DFT results

Crystal	Symmetry	Method	Result
Sr24Hf6O35S	P1	r²SCAN	shear modulus 47 GPa; Young's modulus E 121 GPa
Ba3 Bi2 O9 Ru1	P-1, No. 2	r2SCAN+rVV10	mass density 7.68 g/cc; ΔE vs. competing phases 2 meV per atom; energy of cohesion 5.04 eV per atom